Computed values

When HfN (B1, Fm-3m) is measured, the Debye temperature is 421 K (calorimetric, computed per mole of metal atoms only, low-temperature specific heat). When HfN in P63/mmc (initial structure: NiAs type) is calculated with r2SCAN meta-GGA, the transverse speed of sound in a polycrystal is 3.241 km/s and the elastic Debye temperature is 468.3 K.
When Al7As4Sb3 in R3 is calculated with DFT (PBEsol), the transverse speed of sound in a polycrystal is 2.930 km/s and the elastic Debye temperature is 330.4 K.
We ran HSE06 hybrid DFT on ScCuAlSn in Pmmm and found that its transverse speed of sound in a polycrystal is 3.107 km/s and its elastic Debye temperature is 391.0 K.
When Co2B in I4/mcm is calculated with DFT (PBEsol), the transverse speed of sound in a polycrystal is 3.690 km/s and the elastic Debye temperature is 605.8 K.
We ran DFT (PBEsol) on Ga4AlSb2As3 in Imm2 and found that its transverse speed of sound in a polycrystal is 2.659 km/s and its elastic Debye temperature is 300.4 K.
We ran DFT (PBEsol) on AlZnSc2 in P4/mmm and found that its transverse speed of sound in a polycrystal is 3.435 km/s and its elastic Debye temperature is 430.4 K.
We ran r2SCAN meta-GGA on AlInPAs in P3m1 and found that its transverse speed of sound in a polycrystal is 2.985 km/s and its elastic Debye temperature is 342.1 K.
When NaSb3O4Br2 in Amm2 is calculated with DFT (PBEsol), the transverse speed of sound in a polycrystal is 2.237 km/s and the elastic Debye temperature is 284.3 K.